DFT results

Q: What does r2SCAN give for tetragonal ordered TaW₀.₈Mo₀.₂ in P4/mmm, tetragonal?
A: The average interband ε₂ between 800 and 2500 nm is 22.

Q: What does r2SCAN+rVV10 give for triclinic C₂₆H₁₈Br₂Cl₂CuN₄O₆S₂ in P1̄, triclinic?
A: The effective electron mass m*_e (∥ [110]) is 3.7 m0.

Task: estimate the r2SCAN result for tetragonal Li₂MnSiS₄ in I4̄, tetragonal.
Answer: mean Bader atomic volume of lithium 3.7 Å³, mean Bader atomic volume of manganese 14.2 Å³, mean Bader atomic volume of silicon 5.8 Å³ and mean Bader atomic volume of sulfur 33.2 Å³

Task: estimate the r2SCAN result for Ca8LaPt6 in R-3.
Answer: D(E_F) 0.35 per eV per atom

Q: What does r2SCAN + spin-orbit coupling give for orthorhombic Al₂CO (aluminum monoxycarbide) in Pna2₁, orthorhombic?
A: The r2SCAN band gap with spin-orbit coupling is 3.34 eV.

Q: What does r2SCAN give for tetragonal LaAl₄ in I4/mmm, tetragonal?
A: The lanthanum 5d occupation number per atom is 2.3, the mean energy of the filled lanthanum 5d states measured from the Fermi level is -2.44 eV, the lanthanum 4f occupation number per atom is 0.2, the mean energy of the filled lanthanum 4f states measured from the Fermi level is -1.31 eV, the aluminum 3p occupation number per atom is 2.1 and the mean energy of the filled aluminum 3p states measured from the Fermi level is -3.46 eV.

Q: What does r2SCAN+rVV10 give for monoclinic SrPbBr₄ in P2/m, monoclinic?
A: The hole eff. mass (18° from [101]) is 0.60 m0, the hole effective mass at 20° from the a axis is 3.5 m0 and the hole effective mass along the b axis is 5.4 m0.

Task: estimate the r2SCAN result for orthorhombic NbRuPtCu in Pmmm, orthorhombic.
Answer: total DOS at the Fermi energy calculated with SOC 0.22 per eV per atom and atomisation energy per atom including spin-orbit effects 5.74 eV/atom

Q: What does r2SCAN+rVV10 give for triclinic C₁₀H₂₀O₄ in P1̄, triclinic?
A: The mean Bader atomic volume of carbon is 7.4 Å³, the mean Bader atomic volume of hydrogen is 6.3 Å³ and the mean Bader atomic volume of oxygen is 14.1 Å³.

Task: estimate the r2SCAN result for tetragonal TiAu in P4/mmm, tetragonal.
Answer: bulk modulus B 151 GPa

Q: What does r2SCAN+rVV10 give for monoclinic C₁₂H₁₅Cl₃NO₅P in P2₁, monoclinic?
A: The zz component of the P electric-field-gradient tensor in its principal axis system is -5.33 ×10²¹ V/m², the EFG asymmetry (P) is 0.74, the zz component of the N electric-field-gradient tensor in its principal axis system is -8.91 ×10²¹ V/m², the EFG asymmetry (N) is 0.11, the modulus of the nitrogen nuclear quadrupole coupling e²Qq/h is 4.40 MHz and the highest N NQR frequency is 3.43 MHz.

Task: estimate the r2SCAN+rVV10 result for monoclinic Ga₂Te₃ (digallium tritelluride) in Cc, monoclinic.
Answer: stiffness coefficient c46 -6.7 GPa